Calculated properties

formula, space group, system, functional, remark, result
wurtzite aluminium nitride, P6_3mc, "Ge_Al–Zn_Al center, charge +1, spin 1/2, about C1 symmetry, nucleus: Al with 4 N at 1.86 to 1.90 Å, 1.9 Å from the atom with the most spin", HSE06, the isotropic part lacks core polarization, a_iso(²⁷Al) -25.0 MHz; axial part b of the aluminum-27 hyperfine interaction (A∥ = A_iso + 2b) 1.18 MHz
hydroxylated α-Al2O3(0001) termination with 15.3 μ-OH/nm², -, "O atom (in a molecule with no bond to the surface; bonded to C and Hf; accepting an H bond from O) of intact adsorbed Hf(MeCp)2Me(OMe), at a coverage of 0.73/nm²", r²SCAN ΔSCF on r²SCAN+rVV10 geometries, "its lab check passed, but had no case like this", BE(O 1s) relative to E_vac of the surface prior to adsorption (single-line experimental calibration) 535.58 eV; XPS chemical shift of O 1s from the substrate component 1.34 eV; initial-state O 1s chemical shift referenced to the substrate signal 1.39 eV; relaxation contribution to the O 1s chemical shift with respect to the substrate peak -0.05 eV
*Si2H6 → *SiH3SiH2 + *H on Mo5Si3(110) (Si-terminated), -, -, harmonic transition-state theory on rev-vdW-DF2, "this method missed its lab check on barriers; it probably has a faster way to split; no saddle, as the path falls straight to the products; a reactant or product has no intact minimum", "common logarithm of the rate constant of the back reaction in s⁻¹ per site, at 300 °C and unit coverages 7.3"
adlayer of dmap on Al-terminated NiAl(100), -, "1.49 nm² cell, dmap: 1-dimethylamino-2-propoxide", r²SCAN+rVV10//rev-vdW-DF2, not checked against measurements, "adlayer formation energy per adsorbate at 0.7 nm⁻², from CH4(g), H2O(g), NH3(g) and H2(g) 2.16 eV; adlayer formation energy per adsorbate at 1.3 nm⁻², from CH4(g), H2O(g), NH3(g) and H2(g) 2.26 eV; adlayer formation energy per adsorbate at 2.0 nm⁻², from CH4(g), H2O(g), NH3(g) and H2(g) 2.39 eV; adlayer formation energy per adsorbate at 2.7 nm⁻², from CH4(g), H2O(g), NH3(g) and H2(g) 2.52 eV; adlayer formation energy per adsorbate at 3.3 nm⁻², from CH4(g), H2O(g), NH3(g) and H2(g) 2.87 eV; adlayer formation energy per adsorbate at 4.0 nm⁻², from CH4(g), H2O(g), NH3(g) and H2(g) 3.04 eV"
monoclinic HfO2, P21/c, "Zr on Hf's site next to interstitial N, charge +2, spin 1/2, about C1 symmetry, nucleus: Hf with 7 O at 2.03 to 2.43 Å, 3.28 Å from the atom with the most spin", HSE06, -, net spin within the atom's Voronoi cell 0.007 electrons; p-projected spin magnetization within the atom's PAW sphere 0.001 electrons; d-orbital spin population in the atom's PAW sphere 0.005 electrons
decomposition of adsorbed Rh(CH2CHCH2)(CO)2 to adsorbed Rh(CO)2 and adsorbed CH2CHCH2 on Rh(211) with 7.5 preadsorbed O atoms per nm², -, lateral cell area: 1.07 nm², harmonic transition-state theory on optB88-vdW//rev-vdW-DF2, "the same calculation in rev-vdW-DF2 missed its lab check on clean surfaces' barriers; the layer rearranges into a higher form than its reference, and a lower one may exist; may be too fast, as any rise to the separated fragments isn't counted", "log10 of the forward rate constant in s⁻¹ at 200 °C 12.0; log10 of the forward rate constant in s⁻¹ at 300 °C 12.3; log10 of the forward rate constant in s⁻¹ at 400 °C 12.5; log10 of the reactive uptake coefficient at 300 °C, excluding site blocking by the layer 0.0"
diamond cubic Si, Fd-3m, "Ga on Si's site next to In on Si's site, net spin 0 μB at charge 0 and 1 μB at charge -1", HISS, -, "generalized coordinate change ΔQ, charge states 0/-1 2.67 amu^½ Å; max. atomic displacement, 0/-1 0.20 angstrom"
low-cristobalite SiO2(101) (single-silanol coverage: 4.9 nm⁻²), -, "band of the bend of OH bonded to Si (mixed with the motion of the slab's own bonds; Si-O stretch of OH bonded to Si; the lower in wavenumber of 2 such; 2 modes per cell) at the reacting site before the step O-HfCl3* + N2H4 → O-HfCl2(NHNH2)* + HCl (earlier: HfCl4 binds at O-H and loses Cl as HCl), A_cell = 1.6 nm²", r²SCAN+rVV10, "such values missed their lab check in r2SCAN+rVV10; less sure, as it couples to atoms that were held", lowest harmonic frequency in the band 858 cm⁻¹; upper end of the band's harmonic frequency range 875 cm⁻¹; ω_harm for an E-field along the surface normal 874 cm⁻¹; harmonic wavenumber ν̃ probed by an in-plane electric field 861 cm⁻¹
"one Ca atom on a free-standing graphene membrane with a F-terminated nanopore made by removing one six-membered ring, with 6 rim atoms bearing one F each", -, at the site where it adsorbs, r²SCAN+rVV10, -, QTAIM charge of Ca 1.69 e; nearest-neighbour Ca–F distance 2.13 angstrom
4H-carborundum, -, "Al_Si–B_C center, 4H polytype, charge -1, spin 1/2, on the hexagonal site of Si and the quasi-cubic site of C, about Cs symmetry, nucleus: Al with 3 C at 1.96 Å and 1 B at 2.12 Å, part of the defect, 2.12 Å from the atom with the most spin", DD-PBE0 on HSE06 geometries, the isotropic part lacks core polarization, a_iso(²⁷Al) 65.4 MHz; axial part b of the aluminum-27 hyperfine interaction (A∥ = A_iso + 2b) 27.7 MHz
hexagonal lanthanum sesquioxide, -, "Mn_La, charge +2, spin 1, about C3v symmetry, nucleus: La with 7 O at 2.32 to 2.85 Å, 3.43 Å from the atom with the most spin, mean of 3 alike", PBEsol on HSE06 geometries, -, net spin within the atom's Voronoi cell 0.007 electrons
"a 4-atom Co cluster on TiN(111), with a full layer of NH in the places of the next N", -, "lowest form found, unreacted with the surface", r²SCAN+rVV10, this method missed its lab check; the intact adatom is only metastable; rests on an intact structure that is metastable against reacting with the surface; an idealized termination, "per-atom dissociation energy of the supported cluster into isolated adatoms 0.20 eV; single-atom removal energy, referenced to an isolated adatom on the surface -0.23 eV"